* clean m-HfO2(001), intact adsorbed N2H4, θ = 0.95 nm⁻²: r2SCAN on r2SCAN+rVV10 geometries (remark: the surface is metastable, as it has a lower form) ΔVL on adsorption with respect to the adsorbate-free substrate -1.27 eV
* Mn-doped GaAs (F-43m, 6.9×10²⁰ cm⁻³, 3.12% of Ga sites substituted), regular array of uncharged dopant atoms, r2SCAN-optimized cell of the undoped host, site point group -43m, spin-orbit effects omitted: r²SCAN (remark: not checked against measurements) fraction of spectral weight remaining in the unfolded band at the Fermi surface (FS) 79 %, Mn band character at EF 9.3 %, band weight on replaced host atom (undoped, at FS) 0.9 %
* InAl3P4 (space group P-43m), copper-on-indium substitution (CuIn), atomically ordered alloy, each species in equilibrium with its pure elemental phase: HSE06 (remark: not checked against measurements) energy of defect formation with the Fermi level at the gap centre 1.91 eV, most stable charge state with the Fermi level at midgap -1 e, energy of formation for net charge +1 with the electron chemical potential at the VBM 2.40 eV, energy of formation for net charge 0 with the electron chemical potential at the VBM 2.46 eV, energy of formation for net charge -1 with the electron chemical potential at the VBM 3.11 eV, energy of formation for net charge -2 with the electron chemical potential at the VBM 4.32 eV
* amorphous multicomponent oxide with In, Ga and Zn cations in a mole ratio of 1:3:2, O atom (neighbours Ga at 1.87 Å (which has 4 O), Zn at 1.89 Å (3 O), In at 2.08 Å (5 O); 3.74 Å from the defect) at an O vacancy holding one H (charge -1; as H on metal; the missing O was bonded to 2 In, 1 Ga and 1 Zn; nearest metals Ga at 2.1 Å, In at 2.2 Å, Zn at 2.2 Å, In at 2.4 Å and Zn at 3.2 Å): r²SCAN (remark: such values missed their lab check; a learned potential made the glass; it may ionize in a larger cell; metals trap two of the electrons, and in HSE06 such forms are almost never as stable as charge +1) ¹⁷O quadrupole coupling constant (C_Q) 4.94 MHz, electric field gradient asymmetry parameter 0.08
* CH3CH2C on the Al-terminated (110) surface of D0₂₃ ZrAl3: rev-vdW-DF2 net QTAIM charge on the adsorbate -1.81 e, ΔWF on adsorption, 1.47 nm² per adsorbate -0.04 eV, highest adsorbate normal-mode frequency (harmonic approximation) 2997 cm-1
* molybdenum disilicide (space group I4/mmm), cleavage along a (001) plane doped with O at Si sites, C11b structure, 2.44 O per nm² or 1 per 4 primitive cells of the plane, charge-neutral cell, cleaved between atomic planes 1.33 Å apart, Si-terminated on both sides: r²SCAN energy per unit area to pull the two half-crystals rigidly apart by 2.2 Å 3.871 J/m², energy per unit area to pull the two halves far apart without relaxation 4.174 J/m²
* α-cristobalite SiO2(101) with a surface NH2 density of 4.9 nm⁻², etch step (*O)3Si(NH2) + HCl(g) → (*O)3SiCl + NH3(g) (HCl replacing NH2), simulation cell of 1.63 nm²: HSE06-D3(BJ)//r2SCAN+rVV10 with a CCSD(T) cluster correction (remark: r2SCAN+rVV10 missed its lab check on barriers; a higher saddle may lie on the way; a lower path may exist; the saddle covers only a later part of the step; the surface is metastable, as it has a lower form) relative TS energy (separated reactants = 0) 0.54 eV
* Ge(111) with a single hydrogen atom chemisorbed on each first-layer germanium atom, etch step (*Ge)2Ge(OH)2 + H2O(g) + H2O(g) → (*Ge)Ge(OH)3 + *GeH + H2O(g) (H2O breaking the Ge-Ge back bond, with a second H2O as the proton's relay; once the site has reacted with 1 H2O), simulation cell of 1.25 nm²: transition-state theory on r2SCAN+rVV10 (remark: this method missed its lab check on barriers) base-10 logarithm of the first-order rate constant in s⁻¹ for reaction of the adsorbed reactant at 25 °C -16.6, base-10 logarithm of the first-order rate constant in s⁻¹ for reaction of the adsorbed reactant at 250 °C -4.4, base-10 logarithm of the first-order rate constant in s⁻¹ for reaction of the adsorbed reactant at 600 °C 2.1
* BH2(a) → BH(a) + H(a) on the Rh(100) facet: r2SCAN+rVV10//rev-vdW-DF2 (remark: the same calculation in rev-vdW-DF2 missed its lab check) intrinsic activation energy of the surface step, from the adsorbed reactant 0.17 eV
* MgO (space group Fm-3m), Fe on Mg's site, charge +2, spin 2, about D4h symmetry, nucleus: O with 1 Fe at 1.90 Å and 5 Mg at 2.14 to 2.39 Å, 1.9 Å from the atom with the most spin, mean of 4 alike: r2SCAN on HSE06 geometries (remark: in a test radical the isotropic part was over 25% off the all-electron value) Fermi contact hyperfine coupling a_iso of ¹⁷O -6.06 MHz, uniaxial hyperfine constant b of the oxygen-17 nucleus (A∥ = a + 2b) 2.27 MHz
* saddle point for the gas-phase Al(C2H5)2I + HI → Al(C2H5)I2 + C2H6 protonolysis reaction, singlet reaction channel: ωB97X-D3(BJ) magnitude of ν_imag 577 cm-1, r_Al–H (extra reactant–reactant bond) 1.93 angstrom, Mayer bond order of the additional Al–H bond between the two reactants 0.13, Hirshfeld group charge Q of the atoms originating from the first reactant -0.09 e
* substitutional Sr atom occupying the Hf site at the (011) wall between head-to-tail 90° domains in polar orthorhombic HfO2 (Pca21), twin law (a,c,b) exchanging the b and c axes, defect in the -2 charge state at (0, 0, 0) of the nonpolar parent structure, one every 74 Å² of wall, wall migration path keeping each O in its own cation tetrahedron: HSE06 on r2SCAN+rVV10 geometries (remark: not checked against measurements) pristine-wall migration barrier for the same area of wall 0.060 eV
* reaction Ir(EtCp)(chd)* → Ir(EtCp)* + chd* on Ir(111) precovered with 5.6 NH per nm², 1.61 nm² cell, chd: 1,3-cyclohexadiene: harmonic transition-state theory on r2SCAN+rVV10//rev-vdW-DF2 (remark: the same calculation in rev-vdW-DF2 missed its lab check on clean surfaces' barriers; the layer rearranges into a lower form than its reference; the surface itself rearranges; counts from the reactant's rearranged layer; the top may be too high, as its layer is in a higher form than the reactant's; the search may have missed a lower arrangement of the layer; DFT didn't follow the whole path; may be too fast, as any rise to the separated fragments isn't counted) log10(k1/s⁻¹), forward step, T = 200 °C -12.1, log10(k1/s⁻¹), forward step, T = 300 °C -7.6, log10(k1/s⁻¹), forward step, T = 400 °C -4.4
* Zn at the Σ11 (332)[1-10] symmetric tilt grain boundary of fcc Cu, solute coverage of one atom per 1.20 nm²: PBEsol (remark: only its sign in r2SCAN was checked against measurements) ΔW_sep per solute atom (Rice-Wang), solute at the most stable site of either fracture surface, negative for embrittlement -0.15 eV
* substitutional Zn on an Hf site near the amorphous HfO2/amorphous InGaZnO4 interface, site in the amorphous HfO2 film, 1.3 Å off interface 2, CN = 6 (O): TASK (remark: one site in one model; includes a wider rearrangement of the stack; involves a charge at which the stack's own anions bond to each other; the same calculation in HSE06 missed its lab check) ε(0/-2) − E_VBM, a-InGaZnO4 1.16 eV
* tungsten disulfide, lattice W atom given an initial recoil energy, 2H polytype, 6-fold S-coordinated, 150-atom supercell at 0 K, r2SCAN+rVV10 lattice constants, recoil ~3° off a bond axis, pointing away from that neighbour, 42° from the nearest bond direction, 47° from the c axis, impact parameter 1.3 Å to the S atom 3.8 Å ahead, single trajectory at a 20.6 eV recoil: r²SCAN (remark: not checked against measurements) maximum potential energy along the trajectory relative to the perfect crystal 15.88 eV
* Ga-Zn-O in the amorphous phase (Ga:Zn at. ratio 5:1), H atom (of a hydroxyl; nearest O at 0.973 and 2.38 Å; its O has Ga at 1.89 Å (which has 4 O), Ga at 1.89 Å (3 O)) at an O vacancy holding two H (charge +2; as one H on metal and a hydroxyl; the missing O was bonded to 3 Ga; nearest metals Ga at 1.8 Å, Ga at 2.0 Å, Ga at 2.2 Å, Ga at 3.1 Å and Zn at 3.6 Å): LAK on r2SCAN geometries (remark: such values missed their lab check, which had only other elements; a learned potential made the glass) ²H NMR quadrupolar coupling parameter C_Q 0.275 MHz, electric field gradient asymmetry parameter 0.11
* wurtzite AlN with Zn on 8.33% of the cation sites and Hf on 8.33% of the cation sites, (0001) film at -2% biaxial strain, one quasi-random Al40Zn4Hf4N48 cell: LDA (remark: the same calculation in HSE06 missed its lab check) calculated band-gap energy (counting any defect levels) 2.5 eV
* Zr-alloyed PbTiO3 perovskite with 6 Zr on the Ti sublattice per 8 formula units, single SQS, unstressed, space group Cc (No. 9): r2SCAN+rVV10 (remark: not checked against measurements) average Pb bond length 2.630 angstrom, minimum bond length around Pb 2.386 angstrom, effective co-ordination number of lead 6.9, maximum Pb displacement from the ideal position 0.56 angstrom, average Zr bond length 2.090 angstrom, minimum bond length around Zr 2.018 angstrom
* hydrolytic cleavage of the silicon–oxygen bond of the SiGe model compound SiH2(GeH3)-OH by H2O in an aqueous medium, pure water, 3 explicit water molecules added, via the associative pathway: DLPNO-CCSD(T)/CBS//B3LYP-D4 plus ωB97M-V/SMD solvation (remark: this method missed its lab check; in ωB97M-V/SMD it lies below a neighboring minimum, so is no barrier from that side) free energy of TS1 with respect to the isolated reactants at 25 °C (Si–O formation with 2 H transfers) 106.5 kJ/mol, Gibbs energy change from the separated reactants to transition state 2 (Si–O bond scission accompanied by 2 hydrogen transfers) at 25 °C 106.2 kJ/mol
* outward diffusion of B at the Al-terminated NiAl(100) surface, 1.5 B atoms/nm², from its most stable site up to 2.15 Å deep to that on the surface: r2SCAN+rVV10 + harmonic transition-state theory on rescaled rev-vdW-DF2 geometries and vibrations (remark: not checked against measurements; a host atom moved far off its site; metastable, as a structure with a displaced host atom lies lower; the saddle leads to a state with a displaced host atom) log₁₀(k/s⁻¹) at 200 °C 8.7, log₁₀(k/s⁻¹) at 300 °C 9.5, log₁₀(k/s⁻¹) at 400 °C 10.0
* c-silicon, substitutional bismuth neighboring substitutional gold (BiSi–AuSi), charge-state-specific ground-state geometry: HSE06 (remark: the spin is unsure) lowest principal elastic dipole moment at charge 0 (positive sign: defect expands the lattice) 1.3 eV, P2 (q = 0), elastic dipole tensor eigenvalue with P1 ≤ P2 ≤ P3 (positive for expansion) 14.7 eV, elastic dipole tensor, max. principal value (q = 0, > 0 for expansion) 17.0 eV
* single N adatom on clean NiSi(010) (Pnma setting with b as the shortest axis): transition-state theory on rev-vdW-DF2 with r2SCAN+rVV10's prefactor (remark: the same calculation in r2SCAN+rVV10 missed its lab check on barriers; probably depends on the cell's size; the thin slab distorts; the surface is metastable, as it has a lower form) surface-diffusion hop rate per path, second-lowest-barrier direction, 25 °C 2.2e-23 s⁻¹, surface-diffusion hop rate per path, second-lowest-barrier direction, 100 °C 3.4e-16 s⁻¹, surface-diffusion hop rate per path, second-lowest-barrier direction, 250 °C 5.3e-08 s⁻¹, surface-diffusion hop rate per path, second-lowest-barrier direction, 400 °C 0.0019 s⁻¹
* the reaction Hf(MeCp)N* + H* → HfN* + MeCpH* on Hf/N-terminated HfN(100), MeCpH: 1-methylcyclopentadiene: optB88-vdW//rev-vdW-DF2 (remark: the same calculation in rev-vdW-DF2 missed its lab check; close to its periodic image, so may depend on the cell's size; the path's real top is probably higher; only an estimate, as no saddle converged) activation barrier with respect to the separately adsorbed reactants 1.80 eV
* AlSb (space group F-43m), Cl on Sb's site, neutral, Cl relaxed off the site, like an interstitial beside a vacancy: r²SCAN Cl self-force constant along the softest principal axis 1.0 eV/Å², Cl self-force constant in the principal direction of intermediate stiffness 2.9 eV/Å², on-site force constant of Cl along the stiffest direction 4.5 eV/Å²
* wurtzite-type Al0.86Sc0.14N(0001) capacitor with N-terminated VN(111) electrodes at zero bias, film thickness 8 cation planes, less abundant cation ordered in zigzag chains, rock-salt-structured VN strained in-plane to match the film, atomically sharp interfaces, single-domain state: r2SCAN+rVV10 (remark: not checked against measurements; an electrode reconstructed) electric field across the film thickness (negative when opposing the polarisation) 1.0 MV/cm
* wurtzite AlN (space group P63mc), Ca on Al's site next to a vacancy of Al, net spin 2 μB at charge -2 and 1 μB at charge -3, in a metastable form at charge -2: r²SCAN (remark: the pair isn't bound at some charges; such energies were too low in their lab check) photon energy of vertical emission on electron capture at charge -2, if radiative 2.16 eV, vertical electron photoionization energy of the defect in charge state -3 3.23 eV, Eem for hole capture at q = -3 (vertical, if radiative) 1.67 eV, vertical photoionisation energy for hole release from charge state -2 2.75 eV
* hydroxylated hexagonal La2O3(0001) with a surface OH concentration of 10.0 × 10¹⁴ cm⁻², surface O atom (bonded to 2 H and 2 La; donating an H bond to O; 0.2 Å above the adsorbate-free surface's top heavy atom) beside reacted B2H6 (rearranged), θ = 0.83 nm⁻²: HSE06 ΔSCF on r2SCAN+rVV10 geometries (remark: its lab check passed, but had no case like this; one of several forms of this termination; the surface is metastable, as it has a lower form; other products may be lower; a little less sure, as it converged slowly) O 1s core-level binding energy (CLBE, from the surface's pre-adsorption vacuum level, aligned to one measured peak) 536.37 eV
* a Ge dangling bond (backed by three Ge) near the interface of SiO2 on Ge(001), 1.1 Å into the Ge from interface 2, total charge +1, reaction: Ge-H → bare Ge + H in a nearby bond: HISS (remark: one path at one site in one model; the products have a lower arrangement; a carrier stays in the bands, so the reacting atoms have another charge; not checked against measurements) activation energy for the reverse reaction, Ea,r 0.68 eV, ΔE = E_final − E_initial 1.59 eV
* amorphous Si3N4 at surface coverages of 4.3 nm⁻² for NH2 and 4.3 nm⁻² for NH, band of the rock of CH3 bonded to Si (the 3rd highest in wavenumber of 4 such; one mode per cell) at the reacting site after the step N-H* + SiMe3(NMe2) → N-SiMe3* + HNMe2, in-plane cell area of 1.2 nm²: PBEsol (remark: such values missed their lab check in r2SCAN+rVV10; one small patch, and a learned potential made the glass; the product may have lower forms) ω_harm 731 cm-1
* pristine Mo(110), band of the antisymmetric stretch of H bonded to Mo and Si (mixed with the symmetric stretch of H bonded to Mo and Si; the lower in wavenumber of 2 such; one mode per cell) at the reacting site before the step SiH2Cl* → SiH2* + Cl* (earlier: SiH2Cl2 dissociates at its bond to Cl), in-plane cell area of 1.1 nm²: r2SCAN+rVV10 (remark: such values missed their lab check in r2SCAN+rVV10) ω_harm 1020 cm-1, harmonic vibrational frequency upon H-to-D isotopic substitution 731 cm-1
* the reaction Al(N(CH3)3)* → Al* + N(CH3)3* on Pt(111): RPBE//rev-vdW-DF2 (remark: this method puts whole depositions too far uphill) reaction energy with each species adsorbed separately 1.21 eV